When an O atom (of a hydroxyl; neighbours In at 2.23 Å (which has 6 O), In at 2.35 Å (6 O), In at 2.41 Å (6 O); H at 0.971 Å; 0.97 Å from the defect) at interstitial H (charge +1; as a hydroxyl; nearest metals In at 2.5 Å, In at 2.6 Å, In at 2.6 Å, In at 2.9 Å and In at 3.1 Å) in amorphous In-Ga-Zn oxide (In:Ga:Zn = 10:1:1) (1 eV broadening, energy scale calibrated to ZnO's measured peak) is calculated with r²SCAN with half a core hole (remark: such values missed their lab check; a learned potential made the glass), the leading-edge position of the O K-edge XAS at σ$_{abs}$ = 0.25 Mb is 533.35 eV, the O K-edge absorption centroid position in the 528–548 eV window is 539.56 eV, the O K-edge XANES peak energy (peak 1 of 2) is 536.3 eV and the O K-edge XAS peak position (peak 2 of 2) is 538.8 eV.